## amorphous SiO2 with 4.1 OH per nm², reaction O-H* + HfCp2Cl2 → O-Hf(C5H5)2Cl* + HCl (HfCp2Cl2 = dichlorobis(cyclopentadienyl)hafnium) at a full inhibitor layer of (dimethylamino)trimethylsilane (bound by SiMe3(NMe2) + H* → SiC3H9* + C2H7N; 2.8 per nm²), less one molecule per cell,, 1.45 nm² cell, gas at 10 Pa
transition-state theory on r2SCAN+rVV10 results
remark: not checked against measurements; one patch of a glass that a learned potential made; the slab has a lower form; with estimated vibrations
log10 of the net rate per site in s⁻¹, ignoring competing reactions (150 °C): -10.4
log10 of the net rate per site in s⁻¹, ignoring competing reactions (250 °C): -8.5
log10 of the net rate per site in s⁻¹, ignoring competing reactions (350 °C): -7.4

## amorphous Al2O3 surface with an OH density of 7.2 nm⁻², reaction O-H* + HBpin → O-B(pin)* + H2 (HBpin = pinacolborane), 1.11 nm² surface unit cell, gas-phase pressure of 10 Pa
transition-state theory on r2SCAN+rVV10 results
remark: this method missed its lab check on sticking probabilities; a higher saddle may lie on the way; includes a surface proton's move; one patch of a glass that a learned potential made; other bonds change too; the slab has a lower form
log10 of the net rate per site in s⁻¹, ignoring competing reactions (150 °C): 3.7
log10 of the net rate per site in s⁻¹, ignoring competing reactions (250 °C): 3.3
log10 of the net rate per site in s⁻¹, ignoring competing reactions (350 °C): 2.5
log10 of the net rate per site in s⁻¹, ignoring competing reactions (450 °C): 2.0

## bare TiN(100), reaction [C6H4N3]* + MoCl5 → Cl* + [C6H4N3]MoCl4* at a full inhibitor layer of benzotriazole (bound by benzotriazole → C6H4N3* + ½ H2; 5.0 per nm²), 1.78 nm² cell, gas at 10 Pa
transition-state theory on optB88-vdW//r2SCAN+rVV10 results
remark: not checked against measurements; a structure isn't fully relaxed; from a constrained structure, not a true saddle; its electronic state is in doubt; the adsorbed precursor is ionized, so this holds only at about one per cell; the final products' energy is unknown; with estimated vibrations
log10 of the net rate per site in s⁻¹, ignoring competing reactions (250 °C): -55.8
log10 of the net rate per site in s⁻¹, ignoring competing reactions (400 °C): -43.9
log10 of the net rate per site in s⁻¹, ignoring competing reactions (550 °C): -36.3

## bare W(110) slab, reaction [C4H12NSi]* + Hf(NMe2)4 → NMe2* + [C4H12NSi]Hf(NMe2)3* (Hf(NMe2)4 = tetrakis(dimethylamido)hafnium) at a full inhibitor layer of bis(dimethylamino)dimethylsilane (bound by SiMe2(NMe2)2 → SiC4H12N* + C2H6N*; 1.3 per nm²), 1.48 nm² surface unit cell, gas-phase pressure of 10 Pa
transition-state theory on r2SCAN+rVV10 results
remark: not checked against measurements; from a constrained structure, not a true saddle; the final products' energy is unknown; with estimated vibrations
log10 of the net rate per site in s⁻¹, ignoring competing reactions (150 °C): -32.9
log10 of the net rate per site in s⁻¹, ignoring competing reactions (250 °C): -27.9
log10 of the net rate per site in s⁻¹, ignoring competing reactions (350 °C): -24.5

## amorphous Ta2O5 with 4.7 OH per nm², reaction [C4H9S]* + MoO2Cl2 → Cl* + [C4H9S]MoO2Cl at a full inhibitor layer of butanethiol (bound by BuSH + OH* → C4H9S* + H2O; 3.1 per nm²), 1.27 nm² cell, gas at 10 Pa
transition-state theory on ωB97M-V//r2SCAN+rVV10 results
remark: not checked against measurements; an unconfirmed saddle; one patch of a glass that a learned potential made; the slab has a lower form; with estimated vibrations
log10 of the net rate per site in s⁻¹, ignoring competing reactions (250 °C): 2.1
log10 of the net rate per site in s⁻¹, ignoring competing reactions (400 °C): 1.3
log10 of the net rate per site in s⁻¹, ignoring competing reactions (550 °C): 0.7

## amorphous HfO2 surface with an OH density of 6.7 nm⁻², reaction O-H* + WCl5 → O-WCl4* + HCl, 1.19 nm² surface unit cell, gas-phase pressure of 10 Pa
transition-state theory on rev-vdW-DF2//r2SCAN+rVV10 results
remark: this method missed its lab check on sticking probabilities; a higher saddle may lie on the way; includes a rearrangement of the surface; one patch of a glass that a learned potential made; other bonds change too; the saddle may be that of another motion; with estimated vibrations
log10 of the net rate per site in s⁻¹, ignoring competing reactions (150 °C): 2.8
log10 of the net rate per site in s⁻¹, ignoring competing reactions (250 °C): 4.0
log10 of the net rate per site in s⁻¹, ignoring competing reactions (350 °C): 4.0
log10 of the net rate per site in s⁻¹, ignoring competing reactions (450 °C): 4.0

## a-Si3N4 with an areal density of 4.3 per nm² for NH2 and 4.3 per nm² for NH, reaction [C2H3O2]* + Ru(dmbd)(CO)3 → [C2H3O2]Ru(dmbd)(CO)2* + CO (Ru(dmbd)(CO)3 = tricarbonyl(2,3-dimethylbutadiene)ruthenium) at a full inhibitor layer of acetic acid (bound by AcOH + NH2* → C2H3O2* + NH3; 4.3 per nm²), less one molecule per cell,, 1.16 nm² surface unit cell, gas-phase pressure of 10 Pa
transition-state theory on optB88-vdW//r2SCAN+rVV10 results
remark: not checked against measurements; an unconfirmed saddle; its edge-sharing tetrahedra may be unusually reactive; one patch of a glass that a learned potential made; the slab has a lower form; with estimated vibrations
log10 of the net rate per site in s⁻¹, ignoring competing reactions (150 °C): -13.4
log10 of the net rate per site in s⁻¹, ignoring competing reactions (250 °C): -11.4
log10 of the net rate per site in s⁻¹, ignoring competing reactions (350 °C): -10.1

## bare Ru(0001) slab, reaction AlMe2(OiPr) → AlMe(OiPr)* + Me* (AlMe2(OiPr) = isopropoxodimethylaluminium) at a full inhibitor layer of acetic acid (bound by AcOH → C2H3O2* + ½ H2; 7.6 per nm²), 1.57 nm² surface unit cell, gas-phase pressure of 10 Pa
transition-state theory on rev-vdW-DF2//r2SCAN+rVV10 results
remark: not checked against measurements; from a constrained structure, not a true saddle; the final products' energy is unknown; with estimated vibrations
log10 of the net rate per site in s⁻¹, ignoring competing reactions (150 °C): -46.3
log10 of the net rate per site in s⁻¹, ignoring competing reactions (250 °C): -37.9
log10 of the net rate per site in s⁻¹, ignoring competing reactions (350 °C): -32.2

## amorphous TiO2 with 4.1 OH nm⁻² after the reaction O-H* + MoO2Cl2 → O-MoO2Cl* + HCl, reaction MoO2Cl* + H2 → MoHO2* + HCl, 1.46 nm² surface unit cell, gas-phase pressure of 10 Pa
transition-state theory on r2SCAN+rVV10 results
remark: not checked against measurements; one patch of a glass that a learned potential made; the precursor's own reaction is doubtful
log10 of the net rate per site in s⁻¹, ignoring competing reactions (150 °C): -12.6
log10 of the net rate per site in s⁻¹, ignoring competing reactions (250 °C): -9.7
log10 of the net rate per site in s⁻¹, ignoring competing reactions (350 °C): -7.8
log10 of the net rate per site in s⁻¹, ignoring competing reactions (450 °C): -6.4

## hydroxylated m-ZrO2(-111), bridging OH coverage 4.5 nm⁻², reaction [C2H5O]* + Hf(NMe2)4 → NMe2* + [C2H5O]Hf(NMe2)3 (Hf(NMe2)4 = tetrakis(dimethylamido)hafnium) at a full inhibitor layer of ethanol (bound by EtOH + OH* → C2H5O* + H2O; 4.5 per nm²), less one molecule per cell,, 1.33 nm² surface unit cell, gas-phase pressure of 10 Pa
transition-state theory on HSE06-D3(BJ)//r2SCAN+rVV10 results
remark: not checked against measurements; a higher saddle may lie on the way; no saddle was found; the products lie above the transition state; with estimated vibrations
log10 of the net rate per site in s⁻¹, ignoring competing reactions (150 °C): -19.8
log10 of the net rate per site in s⁻¹, ignoring competing reactions (250 °C): -15.4
log10 of the net rate per site in s⁻¹, ignoring competing reactions (350 °C): -12.5

## bare Cu(111), reaction Zr(NMe2)4 → C8H23N4Zr* + H* (by C-H scission; Zr(NMe2)4 = tetrakis(dimethylamido)zirconium) at a full inhibitor layer of acetic acid (bound by AcOH → C2H3O2* + ½ H2; 6.7 per nm²), less one molecule per cell,, 1.48 nm² cell, gas at 10 Pa
transition-state theory on r2SCAN+rVV10 results
remark: not checked against measurements; an unconfirmed saddle; assumes that the H is carried off; the inhibitors move aside, over an unknown barrier; with estimated vibrations
log10 of the net rate per site in s⁻¹, ignoring competing reactions (150 °C): 1.0
log10 of the net rate per site in s⁻¹, ignoring competing reactions (250 °C): 0.0
log10 of the net rate per site in s⁻¹, ignoring competing reactions (350 °C): -0.7

## Co(0001) surface with a full monolayer of hydrogen adsorbed at fcc sites, reaction BuSH → SBu* + H* (by S-H scission; BuSH = butanethiol), 0.84 nm² surface unit cell, gas-phase pressure of 10 Pa
transition-state theory on rev-vdW-DF2//r2SCAN+rVV10 results
remark: this method missed its lab check on sticking probabilities; assumes that the H is carried off
log10 of the net rate per site in s⁻¹, ignoring competing reactions (150 °C): -5.2
log10 of the net rate per site in s⁻¹, ignoring competing reactions (250 °C): -4.4
log10 of the net rate per site in s⁻¹, ignoring competing reactions (350 °C): -3.9
log10 of the net rate per site in s⁻¹, ignoring competing reactions (450 °C): -3.4

## bare C54-TiSi2(001), reaction Mo(MeCp)(CO)2(NO) → O* + C8H7MoNO2* (Mo(MeCp)(CO)2(NO) = dicarbonyl(methylcyclopentadienyl)(nitrosyl)molybdenum), 1.57 nm² cell, gas at 10 Pa
transition-state theory on rev-vdW-DF2//r2SCAN+rVV10 results
remark: this method missed its lab check on sticking probabilities; other bonds change too; the adsorbed molecule has a nearly broken bond; the slab has a lower form
log10 of the net rate per site in s⁻¹, ignoring competing reactions (150 °C): 4.2
log10 of the net rate per site in s⁻¹, ignoring competing reactions (250 °C): 4.2
log10 of the net rate per site in s⁻¹, ignoring competing reactions (350 °C): 4.1
log10 of the net rate per site in s⁻¹, ignoring competing reactions (450 °C): 4.1

## bare Mo(110) slab, reaction Ru(tmm)(CO)3 → C7H5O3Ru* + H* (by C-H scission; Ru(tmm)(CO)3 = tricarbonyl(trimethylenemethane)ruthenium) at a full inhibitor layer of ethanol (bound by EtOH → C2H5O* + ½ H2; 5.9 per nm²), 1.54 nm² surface unit cell, gas-phase pressure of 10 Pa
transition-state theory on rev-vdW-DF2//r2SCAN+rVV10 results
remark: not checked against measurements; an unconfirmed saddle; assumes that the H is carried off; the inhibitors move aside, over an unknown barrier; with estimated vibrations
log10 of the net rate per site in s⁻¹, ignoring competing reactions (150 °C): -5.5
log10 of the net rate per site in s⁻¹, ignoring competing reactions (250 °C): -5.0
log10 of the net rate per site in s⁻¹, ignoring competing reactions (350 °C): -4.7

## Cu2O(100) with 5.6 bridging OH per nm² (a model of copper's native oxide), reaction C4H12NOSi* + H2O → C4H13NOSi + OH* at a full inhibitor layer of bis(dimethylamino)dimethylsilane (bound by SiMe2(NMe2)2 + H* → SiC4H12N* + C2H7N; 1.4 per nm²), 1.43 nm² cell, gas at 10 Pa
transition-state theory on optB88-vdW//r2SCAN+rVV10 results
remark: r2SCAN+rVV10 missed its lab check on layers' densities and losses; the saddle may be that of another motion
log10 of the net rate per site in s⁻¹, ignoring competing reactions (150 °C): -9.0
log10 of the net rate per site in s⁻¹, ignoring competing reactions (250 °C): -7.0
log10 of the net rate per site in s⁻¹, ignoring competing reactions (350 °C): -5.5
log10 of the net rate per site in s⁻¹, ignoring competing reactions (450 °C): -4.5